Simulation summary

Calculations on the neutral Sb$_\text{As}$ defect in ordered InP$_{0.5}$As$_{0.25}$Sb$_{0.25}$ (space group Pm, No. 6) (32-atom cell, from the pure elements) with PET-OMat-S (machine-learned potential) yield a ΔE$_f$ of 0.39 eV.
Calculations on a neutral Zr-on-Li antisite (next to 2 Cu, 2 Li, 6 Nb and 1 Zr) in LiZrNbCu (space group Pmm2) (32-atom cell, from the pure elements) with r2SCAN (remark: doubtful: it includes the strain energy of another functional's geometry) yield a ΔE$_f$ of 0.22 eV.
With LDA, we obtain for the neutral Vac$_\text{Ge}$ defect (next to 2 Ge and 2 Sn) in ordered Sn$_{0.25}$Ge$_{0.75}$ (space group P-4m2, No. 115) (32-atom cell, Ge-rich) a ΔE$_f$ of 1.91 eV.
With LDA, we obtain for the neutral Ir$_\text{i}$ defect in Mo$_3$IrCuAl$_3$ (space group P3m1, No. 156) (32-atom cell, from the pure elements) (remark: doubtful: it includes the strain energy of another functional's geometry) a ΔE$_f$ of -2.43 eV.
Calculations on the neutral Vac$_\text{Ti}$ defect in Li$_5$TiP$_3$ (space group P-1, No. 2) (36-atom cell, from the pure elements) with PBE (remark: doubtful: it includes the strain energy of another functional's geometry) yield a ΔE$_f$ of 5.82 eV.
Calculations on the neutral Ni$_\text{Sb}$ defect in half-Heusler ScNiSb (space group F-43m, No. 216) (24-atom cell, from the pure elements) with r2SCAN+rVV10 (remark: doubtful: it includes the strain energy of another functional's geometry) yield a ΔE$_f$ of 4.07 eV.
With LDA, we obtain for a neutral S vacancy in a sheet of Al2SeS (36-atom cell, from the pure elements) (remark: doubtful: it includes the strain energy of another functional's geometry) a ΔE$_f$ of 3.83 eV.
Calculations on the neutral Vac$_\text{S}$ defect (next to 3 Re) in MoRe$_3$S$_4$Te$_4$ (space group R3m, No. 160) (24-atom cell, from the pure elements) with SevenNet-0 (machine-learned potential) yield a ΔE$_f$ of 2.10 eV.
Experimentally, Fe (α, Im-3m) has a vacancy formation energy of 1.6 eV (paramagnetic). With MEAM (force field), we obtain for a neutral Fe vacancy in Fe (space group I4/mmm) (32-atom cell, from the pure elements) a ΔE$_f$ of 1.92 eV.
With PBE, we obtain for the neutral Vac$_\text{O}$ defect (next to 2 Ta) in K$_3$Ta$_2$NbO$_9$ (space group P-3m1, No. 164) (30-atom cell, from the pure elements) a ΔE$_f$ of 5.51 eV.
Calculations on the neutral Vac$_\text{Mg}$ defect in ringwoodite (Mg$_2$SiO$_4$) (56-atom cell, from the pure elements) with r2SCAN+rVV10 yield a ΔE$_f$ of 9.07 eV.
Calculations on the neutral O$_\text{i}$ defect in PbRe$_2$O$_6$ (space group R-3m, No. 166) (27-atom cell, from the pure elements) with PBE yield a ΔE$_f$ of -0.52 eV.
With MACE-MPA-0 (machine-learned potential), we obtain for the neutral Vac$_\text{Al}$ defect in AgAl (space group P-6m2, No. 187) (under +0.8% of biaxial strain in the (0001) plane, 36-atom cell, Ag-rich) a ΔE$_f$ of 0.31 eV.
Calculations on the neutral O$_\text{i}$ defect in B2 CoAl (32-atom cell, Al-rich) with PBE (remark: doubtful: it includes the strain energy of another functional's geometry) yield a ΔE$_f$ of 0.61 eV.
With SevenNet-0 (machine-learned potential), we obtain for a neutral Fe vacancy in Fe4Co3Pd (space group Im-3m) (32-atom cell, from the pure elements) a ΔE$_f$ of 1.20 eV.
Calculations on the neutral B$_\text{i}$ defect in WN (space group P6$_3$mc, No. 186) (36-atom cell, N-rich) with PET-OMat-S (machine-learned potential) yield a ΔE$_f$ of 0.29 eV.